We ran r²SCAN molecular dynamics on the recoil ejection of H from the surface of aminated m-HfO2(001) with 3.8 NH2 and 3.8 OH per nm², all in bridging positions (kick along the outward normal to the H atom, which has 1 H-N bond to the surface and is outermost, 1.06 nm² cell at 0 K, one trajectory after a recoil of 5.673 eV) and found that its maximum restoring force F_max on H is 5.08 eV/Å, its upward displacement of the H atom at maximum force is 0.44 Å, its polar emission angle as the H comes clear of the surface is 39 degrees, its lateral kinetic energy of the H atom as it clears the surface is 0.15 eV, its slab kinetic energy as the H atom clears the surface is 0.42 eV and its maximum displacement magnitude among slab atoms when the H recoil has just cleared the surface is 1.32 Å.
When the recoil ejection of H from the surface of dimerized Si(100) (2×1) precovered with one H per dimer atom and loaded with an additional 3.4 HCl per nm² (kick along the outward normal to the H atom, which has 1 H-Si bond to the surface and lies 2.10 Å below the highest atom, 1.18 nm² cell at 0 K, one trajectory after a recoil of 3.711 eV) is calculated with r²SCAN molecular dynamics, the maximum restoring force F_max on H is 2.97 eV/Å, the upward displacement of the H atom at maximum force is 0.53 Å, the polar emission angle as the H comes clear of the surface is 34 degrees, the lateral kinetic energy of the H atom as it clears the surface is 0.06 eV, the slab kinetic energy as the H atom clears the surface is 0.02 eV and the maximum displacement magnitude among slab atoms when the H recoil has just cleared the surface is 0.10 Å.